First-principles data

A neutral Te vacancy in Zr2S3Te [C2/m] (36-atom cell, from the pure elements) was studied in HSE06+D3(BJ) (remark: doubtful: it includes the strain energy of another functional's geometry), where its formation energy equals 3.02 eV.